Relaxed structures from a DFT study of these cases:
- HfCl4 adsorbed on a full inhibitor layer of aniline (bound by aniline + NH2* → C6H6N* + NH3; 3.8 per nm²) on aminated monoclinic HfO2(001), with 3.8 bridging NH2 and 3.8 bridging OH per nm²
- the reaction O-H* + HfCl4 → O-HfCl3* + HCl at a full inhibitor layer of aniline (bound by aniline + NH2* → C6H6N* + NH3; 3.8 per nm²) on aminated monoclinic HfO2(001), with 3.8 bridging NH2 and 3.8 bridging OH per nm²
- the reaction [C6H6N]* + HfCl4 → Cl* + [C6H6N]HfCl3 at a full inhibitor layer of aniline (bound by aniline + NH2* → C6H6N* + NH3; 3.8 per nm²) on aminated monoclinic HfO2(001), with 3.8 bridging NH2 and 3.8 bridging OH per nm²
- HfCl4 adsorbed on a full inhibitor layer of aniline (bound by aniline + NH2* → C6H6N* + NH3; 3.8 per nm²), less one molecule per cell, on aminated monoclinic HfO2(001), with 3.8 bridging NH2 and 3.8 bridging OH per nm²
- the reaction O-H* + HfCl4 → O-HfCl3* + HCl at a full inhibitor layer of aniline (bound by aniline + NH2* → C6H6N* + NH3; 3.8 per nm²), less one molecule per cell, on aminated monoclinic HfO2(001), with 3.8 bridging NH2 and 3.8 bridging OH per nm²
- the reaction N-H* + HfCl4 → N-HfCl3* + HCl at a full inhibitor layer of aniline (bound by aniline + NH2* → C6H6N* + NH3; 3.8 per nm²), less one molecule per cell, on aminated monoclinic HfO2(001), with 3.8 bridging NH2 and 3.8 bridging OH per nm²
- the reaction [C6H5N]H* + HfCl4 → [C6H5N]HfCl3* + HCl at a full inhibitor layer of aniline (bound by aniline + NH2* → C6H6N* + NH3; 3.8 per nm²), less one molecule per cell, on aminated monoclinic HfO2(001), with 3.8 bridging NH2 and 3.8 bridging OH per nm²

They can include metastable forms and reference structures, such as a clean host or a free molecule. Learned potentials proposed many of the starting structures, and made any amorphous part.

A slab (C18Cl4H36Hf33N8O64), relaxed in r2SCAN+rVV10 with the first 40 atoms held:
163
Lattice="10.179 0 0 0 10.3684 0 0 0 30" pbc="T T F"
H 9.373 1.047 6
H 4.284 1.05 6.001
H 4.287 6.232 6
H 9.374 6.232 6.001
H 3.098 2.048 6.49
H 8.188 2.046 6.488
H 3.101 7.231 6.486
H 8.187 7.23 6.488
N 3.767 1.36 6.815
N 8.857 1.359 6.814
N 3.769 6.543 6.813
N 8.856 6.543 6.814
O 4.429 3.962 7.258
O 9.518 3.962 7.258
O 4.428 9.146 7.258
O 9.518 9.146 7.258
H 0.518 0.019 7.366
H 5.608 0.019 7.365
H 0.519 5.203 7.365
H 5.607 5.203 7.37
O 1.145 0.739 7.639
O 6.234 0.739 7.64
O 1.146 5.925 7.638
O 6.234 5.923 7.642
Hf 2.993 4.974 8.156
Hf 8.082 4.974 8.157
Hf 2.992 10.159 8.157
Hf 8.082 10.158 8.157
Hf 5.071 2.413 8.383
Hf 10.161 2.412 8.382
Hf 5.071 7.597 8.383
Hf 10.16 7.596 8.383
O 1.775 3.385 8.637
O 6.864 3.384 8.637
O 1.775 8.568 8.637
O 6.864 8.569 8.637
O 3.574 1.24 9.471
O 8.664 1.239 9.47
O 3.574 6.424 9.47
O 8.663 6.423 9.471
O 4.038 3.898 9.776
O 9.132 3.897 9.776
O 4.04 9.081 9.769
O 9.127 9.08 9.774
O 0.779 1.694 10.325
O 5.868 1.703 10.332
O 0.784 6.875 10.329
O 5.866 6.884 10.335
Hf 2.458 2.783 10.655
Hf 7.554 2.782 10.66
Hf 2.47 7.957 10.654
Hf 7.551 7.964 10.656
Hf 4.702 0.223 11.102
Hf 9.779 0.227 11.104
Hf 4.705 5.402 11.114
Hf 9.8 5.402 11.112
O 1.321 9.488 11.346
O 6.422 9.505 11.347
O 1.331 4.308 11.375
O 6.425 4.314 11.36
O 3.13 1.341 12.035
O 8.217 1.34 12.044
O 3.127 6.516 12.069
O 8.223 6.52 12.052
O 8.725 3.842 12.34
O 3.627 3.852 12.335
O 3.625 9.02 12.316
O 8.707 9.032 12.338
O 0.341 0.866 12.997
O 5.416 0.855 13.019
O 0.344 6.046 13.02
O 5.43 6.027 13.015
Hf 2.06 10.144 13.224
Hf 2.065 4.947 13.304
Hf 7.169 4.953 13.281
Hf 7.138 10.13 13.272
Hf 4.3 2.426 13.704
Hf 9.378 2.391 13.725
Hf 4.291 7.561 13.71
Hf 9.35 7.566 13.705
O 0.942 3.403 13.995
O 6.027 3.434 13.989
O 6.002 8.604 13.969
O 0.876 8.663 13.998
O 2.728 1.277 14.576
O 7.81 1.259 14.596
O 7.796 6.456 14.627
O 2.689 6.463 14.677
O 3.238 3.971 14.935
O 8.313 3.959 14.932
O 3.161 9.129 14.874
O 8.265 9.106 14.954
O 4.939 1.84 15.728
O 4.949 6.997 15.692
O 10.058 7.007 15.672
O 10.044 1.773 15.755
Hf 1.694 2.713 15.945
Hf 6.781 2.78 15.942
Hf 1.622 7.99 15.884
Hf 6.75 7.925 15.983
Hf 3.749 0.233 16.156
Hf 8.796 0.196 16.28
Hf 3.769 5.442 16.342
Hf 8.865 5.44 16.313
O 0.579 4.411 16.511
O 5.591 9.642 16.502
O 5.648 4.445 16.619
O 0.494 9.585 16.707
H 6.2 10.346 16.848
H 1.116 5.035 17.038
O 2.295 1.137 17.092
O 7.333 1.241 17.063
H 6.234 5.114 17.051
O 7.396 6.442 17.142
H 1.108 10.292 17.052
O 2.186 6.461 17.191
H 3.888 3.141 17.296
H 8.956 3.054 17.34
N 3.04 3.672 17.51
N 8.216 3.725 17.549
N 3.001 8.908 17.654
N 7.95 9.086 17.73
H 3.954 8.575 17.818
H 8.672 8.386 17.902
H 2.799 9.648 18.328
H 6.052 0.579 18.622
Cl 4.542 6.414 18.75
H 0.66 3.559 18.793
C 2.807 3.406 18.893
C 7.919 3.549 18.929
Cl 10.059 6.275 18.865
C 7.193 9.134 18.956
H 8.918 1.642 19.076
Hf 2.142 7.22 19.143
H 6.928 5.438 19.166
C 6.193 10.079 19.245
H 4.9 3.17 19.342
C 1.518 3.357 19.421
C 8.334 2.393 19.6
C 7.212 4.513 19.647
C 3.887 3.121 19.732
H 8.206 7.427 19.766
C 7.427 8.154 19.93
Cl 1.186 9.21 20.049
C 5.414 9.974 20.393
H 4.646 0.351 20.567
C 1.316 3.047 20.76
C 8.014 2.184 20.932
C 6.89 4.299 20.981
C 3.679 2.808 21.067
H 0.306 3.026 21.147
C 6.675 8.079 21.093
Cl 2.492 6.299 21.263
C 5.634 8.967 21.323
H 8.339 1.27 21.417
H 6.313 5.051 21.507
C 2.392 2.768 21.589
C 7.281 3.135 21.631
H 4.535 2.602 21.698
H 6.906 7.305 21.814
H 5.021 8.891 22.212
H 2.231 2.529 22.632
H 7.027 2.973 22.671

A slab (C18Cl4H36Hf33N8O64), relaxed in r2SCAN+rVV10 with the first 40 atoms held:
163
Lattice="10.179 0 0 0 10.3684 0 0 0 30" pbc="T T F"
H 9.373 1.047 6
H 4.284 1.05 6.001
H 4.287 6.232 6
H 9.374 6.232 6.001
H 3.098 2.048 6.49
H 8.188 2.046 6.488
H 3.101 7.231 6.486
H 8.187 7.23 6.488
N 3.767 1.36 6.815
N 8.857 1.359 6.814
N 3.769 6.543 6.813
N 8.856 6.543 6.814
O 4.429 3.962 7.258
O 9.518 3.962 7.258
O 4.428 9.146 7.258
O 9.518 9.146 7.258
H 0.518 0.019 7.366
H 5.608 0.019 7.365
H 0.519 5.203 7.365
H 5.607 5.203 7.37
O 1.145 0.739 7.639
O 6.234 0.739 7.64
O 1.146 5.925 7.638
O 6.234 5.923 7.642
Hf 2.993 4.974 8.156
Hf 8.082 4.974 8.157
Hf 2.992 10.159 8.157
Hf 8.082 10.158 8.157
Hf 5.071 2.413 8.383
Hf 10.161 2.412 8.382
Hf 5.071 7.597 8.383
Hf 10.16 7.596 8.383
O 1.775 3.385 8.637
O 6.864 3.384 8.637
O 1.775 8.568 8.637
O 6.864 8.569 8.637
O 3.574 1.24 9.471
O 8.664 1.239 9.47
O 3.574 6.424 9.47
O 8.663 6.423 9.471
O 4.04 3.899 9.777
O 9.129 3.897 9.78
O 4.039 9.08 9.77
O 9.128 9.081 9.77
O 0.779 1.696 10.328
O 5.872 1.693 10.325
O 0.782 6.877 10.332
O 5.869 6.876 10.331
Hf 2.461 2.781 10.657
Hf 7.55 2.781 10.659
Hf 2.468 7.957 10.656
Hf 7.554 7.96 10.652
Hf 4.697 0.223 11.102
Hf 9.78 0.225 11.103
Hf 4.703 5.406 11.117
Hf 9.798 5.403 11.113
O 1.321 9.49 11.348
O 1.334 4.31 11.372
O 6.415 4.305 11.373
O 6.408 9.484 11.361
O 3.128 1.336 12.033
O 8.216 1.339 12.043
O 8.223 6.517 12.046
O 3.124 6.515 12.073
O 3.631 3.848 12.34
O 8.719 3.847 12.349
O 3.622 9.018 12.319
O 8.705 9.025 12.321
O 0.332 0.859 13.007
O 5.427 0.871 13.004
O 0.344 6.039 13.023
O 5.433 6.048 13.021
Hf 2.057 10.14 13.235
Hf 2.066 4.948 13.298
Hf 7.157 4.95 13.292
Hf 7.139 10.13 13.262
Hf 4.308 2.42 13.71
Hf 9.379 2.401 13.719
Hf 4.274 7.566 13.727
Hf 9.351 7.567 13.701
O 0.947 3.406 13.985
O 6.023 3.441 14.022
O 0.883 8.648 14.003
O 5.951 8.663 14.031
O 2.742 1.277 14.575
O 7.801 1.271 14.595
O 7.794 6.459 14.61
O 2.682 6.456 14.687
O 3.237 3.967 14.937
O 3.16 9.125 14.872
O 8.26 9.111 14.894
O 8.304 3.945 14.959
O 4.969 1.806 15.739
O 10.055 1.8 15.728
O 4.922 7.006 15.729
O 10.033 7.012 15.698
Hf 1.696 2.715 15.935
Hf 1.618 7.97 15.912
Hf 6.785 2.757 15.99
Hf 6.743 7.945 15.981
Hf 3.766 0.202 16.171
Hf 8.829 0.212 16.207
Hf 3.767 5.417 16.341
Hf 8.844 5.422 16.312
O 0.556 4.414 16.529
O 5.629 4.426 16.627
O 0.53 9.633 16.651
O 5.588 9.623 16.712
H 1.168 10.358 16.942
H 1.122 5.076 16.985
H 6.228 5.121 17.016
O 2.297 1.118 17.066
O 7.408 1.221 17.114
O 7.327 6.407 17.089
H 6.211 10.302 17.081
O 2.177 6.396 17.22
H 3.889 3.137 17.319
N 3.026 3.648 17.516
H 8.893 8.32 17.503
N 8.103 8.968 17.528
H 8.849 3.071 17.602
N 2.946 8.877 17.566
N 8.144 3.806 17.656
H 3.851 8.464 17.786
H 2.706 9.529 18.311
H 0.582 3.575 18.691
Cl 4.522 6.293 18.83
C 2.711 3.265 18.854
Cl 9.989 6.582 18.896
H 5.826 8.555 18.925
C 7.872 9.184 18.927
C 7.695 3.806 19.023
H 7.229 5.899 19.112
Hf 2.186 7.014 19.238
H 8.095 1.711 19.326
C 1.392 3.21 19.31
H 9.887 9.851 19.283
H 4.77 2.874 19.364
C 6.647 8.909 19.528
C 3.735 2.814 19.693
C 7.237 4.966 19.65
C 8.924 9.63 19.732
C 7.736 2.626 19.777
Cl 2.14 9.052 20.463
C 1.103 2.696 20.569
C 3.439 2.299 20.946
H 0.072 2.67 20.902
C 6.486 9.033 20.903
C 6.803 4.941 20.968
C 7.312 2.611 21.099
C 8.767 9.745 21.105
Cl 2.276 5.791 21.213
H 5.526 8.793 21.348
C 2.122 2.231 21.388
H 6.445 5.861 21.416
H 7.358 1.681 21.65
H 4.248 1.948 21.575
C 6.831 3.766 21.703
C 7.549 9.436 21.7
H 9.607 10.071 21.707
H 1.896 1.825 22.366
H 6.491 3.75 22.731
H 7.429 9.515 22.774

A slab (C18H36Hf32N8O64), relaxed in r2SCAN+rVV10 with the first 40 atoms held:
158
Lattice="10.179 0 0 0 10.3684 0 0 0 30" pbc="T T F"
H 9.373 1.047 6
H 4.284 1.05 6.001
H 4.287 6.232 6
H 9.374 6.232 6.001
H 3.098 2.048 6.49
H 8.188 2.046 6.488
H 3.101 7.231 6.486
H 8.187 7.23 6.488
N 3.767 1.36 6.815
N 8.857 1.359 6.814
N 3.769 6.543 6.813
N 8.856 6.543 6.814
O 4.429 3.962 7.258
O 9.518 3.962 7.258
O 4.428 9.146 7.258
O 9.518 9.146 7.258
H 0.518 0.019 7.366
H 5.608 0.019 7.365
H 0.519 5.203 7.365
H 5.607 5.203 7.37
O 1.145 0.739 7.639
O 6.234 0.739 7.64
O 1.146 5.925 7.638
O 6.234 5.923 7.642
Hf 2.993 4.974 8.156
Hf 8.082 4.974 8.157
Hf 2.992 10.159 8.157
Hf 8.082 10.158 8.157
Hf 5.071 2.413 8.383
Hf 10.161 2.412 8.382
Hf 5.071 7.597 8.383
Hf 10.16 7.596 8.383
O 1.775 3.385 8.637
O 6.864 3.384 8.637
O 1.775 8.568 8.637
O 6.864 8.569 8.637
O 3.574 1.24 9.471
O 8.664 1.239 9.47
O 3.574 6.424 9.47
O 8.663 6.423 9.471
O 4.039 3.898 9.774
O 9.129 3.898 9.775
O 4.039 9.082 9.774
O 9.128 9.081 9.775
O 0.782 1.692 10.33
O 5.871 1.692 10.33
O 0.781 6.876 10.33
O 5.87 6.878 10.33
Hf 2.464 2.777 10.657
Hf 7.553 2.776 10.656
Hf 2.464 7.96 10.656
Hf 7.554 7.96 10.657
Hf 4.699 0.222 11.11
Hf 9.788 0.222 11.11
Hf 4.699 5.406 11.11
Hf 9.788 5.407 11.111
O 1.324 4.305 11.367
O 6.414 4.304 11.365
O 1.321 9.485 11.368
O 6.414 9.488 11.366
O 3.129 1.334 12.045
O 8.218 1.334 12.045
O 3.128 6.518 12.048
O 8.219 6.518 12.045
O 3.626 3.84 12.332
O 8.715 3.84 12.332
O 3.624 9.023 12.329
O 8.716 9.024 12.335
O 0.336 0.862 13.018
O 5.426 0.861 13.019
O 0.337 6.048 13.023
O 5.428 6.046 13.017
Hf 2.057 4.947 13.272
Hf 7.148 4.949 13.269
Hf 2.057 10.132 13.27
Hf 7.146 10.132 13.27
Hf 4.286 2.401 13.717
Hf 9.375 2.401 13.715
Hf 4.284 7.583 13.715
Hf 9.381 7.591 13.722
O 0.906 3.446 14.013
O 5.995 3.449 14.018
O 0.901 8.644 14.034
O 5.989 8.637 14.02
O 2.715 1.274 14.605
O 7.801 1.275 14.605
O 2.708 6.46 14.613
O 7.808 6.461 14.604
O 3.195 3.941 14.909
O 8.283 3.941 14.911
O 3.195 9.123 14.903
O 8.277 9.125 14.914
O 4.958 7.005 15.743
O 4.957 1.826 15.761
O 10.041 1.831 15.756
O 10.049 7.02 15.775
Hf 1.679 2.754 15.974
Hf 6.765 2.762 15.977
Hf 6.757 7.945 15.976
Hf 1.689 7.953 15.997
Hf 3.753 0.209 16.233
Hf 8.835 0.228 16.233
Hf 3.752 5.413 16.231
Hf 8.843 5.412 16.229
O 0.557 4.462 16.635
O 5.641 4.457 16.646
O 5.627 9.629 16.668
O 0.536 9.654 16.669
H 1.155 0.004 16.978
H 1.18 5.162 16.964
H 6.265 5.16 16.97
H 6.25 10.329 16.996
O 2.3 1.219 17.117
O 7.398 1.232 17.125
O 2.33 6.418 17.142
O 7.398 6.412 17.115
H 3.861 3.107 17.381
H 8.943 3.113 17.427
H 8.928 8.287 17.4
N 3.089 3.753 17.539
N 8.179 3.776 17.558
N 2.985 9.018 17.569
N 8.168 8.95 17.551
H 3.651 8.336 17.914
H 2.466 9.342 18.378
C 2.822 3.665 18.927
C 7.87 3.704 18.941
C 7.88 8.868 18.936
H 6.558 0.197 19.033
H 1.251 5.14 18.992
H 6.463 5.338 18.988
H 4.371 2.206 19.246
H 9.187 7.183 19.224
H 9.257 2.094 19.283
C 1.827 4.421 19.556
C 6.937 4.549 19.553
C 6.994 9.741 19.577
C 8.514 2.746 19.735
C 3.571 2.777 19.711
C 8.497 7.871 19.704
C 1.581 4.268 20.914
C 6.647 4.413 20.904
C 6.724 9.594 20.932
C 3.326 2.636 21.067
C 8.226 2.62 21.084
C 8.225 7.732 21.056
H 0.793 4.854 21.374
H 5.916 5.077 21.351
H 6.045 10.293 21.408
H 3.931 1.949 21.647
H 8.705 6.939 21.616
H 8.74 1.865 21.668
C 2.32 3.375 21.679
C 7.279 3.448 21.678
C 7.326 8.59 21.68
H 2.122 3.262 22.738
H 7.044 3.348 22.731
H 7.107 8.482 22.735

A slab (C18Cl3H35Hf33N8O64), relaxed in r2SCAN+rVV10 with the first 40 atoms held:
161
Lattice="10.179 0 0 0 10.3684 0 0 0 30" pbc="T T F"
H 9.373 1.047 6
H 4.284 1.05 6.001
H 4.287 6.232 6
H 9.374 6.232 6.001
H 3.098 2.048 6.49
H 8.188 2.046 6.488
H 3.101 7.231 6.486
H 8.187 7.23 6.488
N 3.767 1.36 6.815
N 8.857 1.359 6.814
N 3.769 6.543 6.813
N 8.856 6.543 6.814
O 4.429 3.962 7.258
O 9.518 3.962 7.258
O 4.428 9.146 7.258
O 9.518 9.146 7.258
H 0.518 0.019 7.366
H 5.608 0.019 7.365
H 0.519 5.203 7.365
H 5.607 5.203 7.37
O 1.145 0.739 7.639
O 6.234 0.739 7.64
O 1.146 5.925 7.638
O 6.234 5.923 7.642
Hf 2.993 4.974 8.156
Hf 8.082 4.974 8.157
Hf 2.992 10.159 8.157
Hf 8.082 10.158 8.157
Hf 5.071 2.413 8.383
Hf 10.161 2.412 8.382
Hf 5.071 7.597 8.383
Hf 10.16 7.596 8.383
O 1.775 3.385 8.637
O 6.864 3.384 8.637
O 1.775 8.568 8.637
O 6.864 8.569 8.637
O 3.574 1.24 9.471
O 8.664 1.239 9.47
O 3.574 6.424 9.47
O 8.663 6.423 9.471
O 4.036 3.897 9.78
O 9.133 3.896 9.767
O 4.038 9.08 9.786
O 9.132 9.08 9.767
O 0.775 1.71 10.332
O 5.87 1.696 10.33
O 0.78 6.887 10.341
O 5.866 6.879 10.329
Hf 7.547 7.966 10.642
Hf 2.461 2.785 10.66
Hf 7.558 2.775 10.653
Hf 2.463 7.966 10.67
Hf 4.699 0.23 11.113
Hf 9.8 0.219 11.098
Hf 4.694 5.41 11.113
Hf 9.801 5.394 11.105
O 1.359 9.523 11.334
O 6.411 9.501 11.348
O 1.345 4.321 11.368
O 6.411 4.305 11.351
O 8.233 1.335 12.037
O 8.224 6.518 12.025
O 3.124 1.346 12.052
O 3.125 6.529 12.081
O 8.724 3.835 12.313
O 8.702 9.03 12.306
O 3.626 3.849 12.358
O 3.637 9.04 12.38
O 0.349 0.838 13.005
O 5.424 0.871 13.019
O 0.331 6.019 13.03
O 5.428 6.042 13.002
Hf 7.141 4.922 13.257
Hf 2.073 4.953 13.305
Hf 7.138 10.136 13.261
Hf 2.087 10.166 13.276
Hf 9.319 7.56 13.644
Hf 4.265 2.405 13.738
Hf 9.401 2.381 13.702
Hf 4.319 7.574 13.745
O 0.91 8.608 13.902
O 0.963 3.407 13.981
O 5.998 3.42 14.001
O 6.022 8.617 13.988
O 7.826 1.249 14.584
O 2.748 1.251 14.623
O 7.804 6.428 14.565
O 2.692 6.458 14.697
O 8.292 3.904 14.857
O 8.309 9.098 14.91
O 3.24 3.984 14.995
O 3.178 9.123 15.044
O 10.064 1.792 15.721
O 5.037 6.951 15.66
O 10.005 7.032 15.662
O 4.961 1.801 15.769
Hf 1.54 7.957 15.784
Hf 6.789 2.729 15.931
Hf 1.636 2.901 16.017
Hf 6.83 7.884 15.986
Hf 8.865 0.194 16.234
Hf 8.943 5.321 16.185
Hf 3.776 0.274 16.303
Hf 3.797 5.498 16.355
O 0.562 4.471 16.529
O 5.65 4.421 16.592
O 5.641 9.582 16.585
O 0.679 9.676 16.598
H 1.244 0.075 16.929
H 6.263 10.269 16.939
H 6.28 5.082 16.975
O 7.392 1.179 17.056
H 9.026 3.051 17.142
O 7.524 6.369 17.097
O 2.315 1.311 17.161
O 2.513 6.93 17.256
N 8.245 3.636 17.446
H 8.869 8.268 17.643
N 8.143 8.984 17.625
H 3.768 3.248 17.726
N 3.016 3.937 17.702
N 3.564 9.552 18.403
H 1.048 5.53 18.599
Cl 4.921 6.412 18.729
H 4.537 9.587 18.735
C 8.163 3.403 18.835
H 10.025 2.313 18.904
H 3.055 10.267 18.928
H 6.836 0.623 18.956
C 2.594 4.101 19.028
C 7.598 8.975 18.954
H 6.289 4.409 19.118
Hf 2.857 7.661 19.157
H 8.237 6.959 19.33
C 1.608 5.043 19.388
Cl 0.637 8.404 19.442
C 9.169 2.667 19.476
C 6.923 10.069 19.511
C 7.082 3.852 19.593
C 7.755 7.832 19.75
H 3.958 2.628 19.798
C 3.178 3.343 20.05
C 1.214 5.182 20.721
C 9.099 2.4 20.835
C 6.442 10.012 20.817
C 7.022 3.592 20.957
H 0.427 5.886 20.965
C 7.287 7.791 21.053
H 5.945 0.517 21.226
H 9.887 1.824 21.305
C 2.791 3.506 21.372
Cl 3.418 7.793 21.446
H 6.173 3.961 21.523
C 8.027 2.867 21.587
H 7.428 6.887 21.634
C 6.626 8.883 21.6
C 1.809 4.427 21.72
H 3.266 2.905 22.139
H 7.971 2.658 22.648
H 6.25 8.848 22.615
H 1.51 4.551 22.752

A slab (C18H36Hf32N8O64), relaxed in r2SCAN+rVV10 with the first 40 atoms held:
158
Lattice="10.179 0 0 0 10.3684 0 0 0 30" pbc="T T F"
H 9.373 1.047 6
H 4.284 1.05 6.001
H 4.287 6.232 6
H 9.374 6.232 6.001
H 3.098 2.048 6.49
H 8.188 2.046 6.488
H 3.101 7.231 6.486
H 8.187 7.23 6.488
N 3.767 1.36 6.815
N 8.857 1.359 6.814
N 3.769 6.543 6.813
N 8.856 6.543 6.814
O 4.429 3.962 7.258
O 9.518 3.962 7.258
O 4.428 9.146 7.258
O 9.518 9.146 7.258
H 0.518 0.019 7.366
H 5.608 0.019 7.365
H 0.519 5.203 7.365
H 5.607 5.203 7.37
O 1.145 0.739 7.639
O 6.234 0.739 7.64
O 1.146 5.925 7.638
O 6.234 5.923 7.642
Hf 2.993 4.974 8.156
Hf 8.082 4.974 8.157
Hf 2.992 10.159 8.157
Hf 8.082 10.158 8.157
Hf 5.071 2.413 8.383
Hf 10.161 2.412 8.382
Hf 5.071 7.597 8.383
Hf 10.16 7.596 8.383
O 1.775 3.385 8.637
O 6.864 3.384 8.637
O 1.775 8.568 8.637
O 6.864 8.569 8.637
O 3.574 1.24 9.471
O 8.664 1.239 9.47
O 3.574 6.424 9.47
O 8.663 6.423 9.471
O 4.039 3.897 9.776
O 9.127 3.899 9.777
O 4.039 9.082 9.774
O 9.128 9.082 9.774
O 0.779 1.697 10.336
O 5.872 1.691 10.329
O 0.779 6.882 10.336
O 5.872 6.874 10.33
Hf 2.464 2.78 10.659
Hf 7.553 2.777 10.655
Hf 2.465 7.963 10.657
Hf 7.554 7.961 10.655
Hf 4.697 0.225 11.11
Hf 9.788 0.222 11.11
Hf 4.698 5.407 11.111
Hf 9.789 5.408 11.112
O 1.328 4.311 11.363
O 6.407 4.295 11.374
O 1.325 9.491 11.364
O 6.409 9.486 11.366
O 3.127 1.337 12.047
O 8.219 1.338 12.044
O 3.128 6.52 12.049
O 8.219 6.521 12.043
O 3.628 3.842 12.338
O 8.714 3.844 12.337
O 3.625 9.026 12.33
O 8.715 9.026 12.327
O 0.327 0.851 13.027
O 5.43 0.873 13.016
O 0.332 6.039 13.029
O 5.431 6.052 13.012
Hf 2.056 4.944 13.276
Hf 7.146 4.95 13.271
Hf 2.059 10.134 13.269
Hf 7.146 10.134 13.264
Hf 4.288 2.403 13.724
Hf 9.378 2.406 13.715
Hf 4.282 7.581 13.715
Hf 9.382 7.593 13.716
O 0.919 3.427 13.995
O 0.909 8.635 14.019
O 5.981 8.647 14.022
O 5.981 3.473 14.05
O 2.72 1.27 14.611
O 7.798 1.28 14.604
O 2.71 6.454 14.615
O 7.808 6.461 14.599
O 3.198 3.934 14.92
O 8.277 3.938 14.92
O 3.196 9.12 14.904
O 8.275 9.129 14.894
O 4.962 6.992 15.739
O 4.963 1.82 15.763
O 10.041 1.845 15.762
O 10.037 7.043 15.771
Hf 1.69 2.751 15.978
Hf 6.756 2.768 15.997
Hf 6.753 7.943 15.968
Hf 1.689 7.953 15.991
Hf 3.758 0.204 16.237
Hf 8.837 0.235 16.207
Hf 3.746 5.407 16.241
Hf 8.842 5.418 16.221
O 0.566 4.496 16.545
O 0.544 9.67 16.642
O 5.619 4.436 16.733
O 5.631 9.626 16.684
H 1.165 5.176 16.948
H 1.162 0.015 16.961
H 6.246 5.139 17.05
H 6.26 10.33 16.995
O 2.316 1.219 17.128
O 7.401 1.224 17.125
O 2.33 6.426 17.139
O 7.392 6.412 17.109
H 8.968 8.293 17.258
H 8.92 3.072 17.421
N 8.199 8.923 17.491
H 3.791 3.146 17.575
N 2.991 3.776 17.567
N 8.207 3.785 17.578
N 2.979 9.016 17.57
H 3.626 8.32 17.924
H 2.449 9.343 18.371
H 0.554 3.887 18.766
C 2.693 4.047 18.938
C 8.086 8.842 18.895
C 7.934 3.744 18.975
H 7.084 5.715 19.109
H 9.813 7.565 19.078
H 6.354 10.11 19.084
H 8.764 1.773 19.225
C 1.384 4.104 19.421
H 4.768 4.222 19.484
C 7.336 4.814 19.65
C 9.018 8.08 19.614
C 7.073 9.494 19.606
C 8.302 2.617 19.724
C 3.742 4.286 19.832
C 1.129 4.428 20.748
C 7.116 4.748 21.02
C 8.94 7.967 20.993
C 6.998 9.372 20.987
C 8.071 2.554 21.089
H 0.1 4.457 21.091
C 3.484 4.6 21.159
H 6.676 5.606 21.516
H 9.673 7.365 21.518
H 6.206 9.889 21.517
H 8.367 1.665 21.633
C 2.175 4.688 21.623
C 7.925 8.612 21.691
C 7.471 3.621 21.75
H 4.315 4.776 21.831
H 1.977 4.938 22.658
H 7.297 3.577 22.818
H 7.859 8.525 22.769
